DFT results

PET-OMAD-S (machine-learned potential) run on BaMgPd2Cd2 [P-3m1] finished: modulus of rigidity (Hill average) = 8.01 GPa, aggregate Young's modulus Y (VRH) = 22.90 GPa, second-order elastic constant C11 = 86.17 GPa, second-order elastic constant C12 = 80.44 GPa, second-order elastic constant C13 = 33.09 GPa, second-order elastic constant C33 = 60.14 GPa
r2SCAN run on Zr3TaN [Pm-3m], on the lattice of Ti3TaN finished: computed electronic band gap = 0.0 eV
r2SCAN run on cubic ZnS (remark: doubtful) finished: isotropic average of the lattice thermal conductivity tensor at 300 K = 35.66 W m-1 K-1; vs experiment: thermal conductivity 0.26 W/(cm K) (zincblende, 300 K)
HSE06 run on NbW [#11], fixed TaNb cell finished: computed electronic band gap = 0.0 eV